Computed values

Cu₂HfP₂ (space group P3̄m1, #164), (0001) surface, 12.1 Å film / PBEsol / surface energy 0.77 J/m2
rutile-type chromium(IV) oxide, (100) surface, 8.8 Å film / PBE (remark: doubtful: it includes the strain energy of another functional's geometry) / surface energy 1.03 J/m2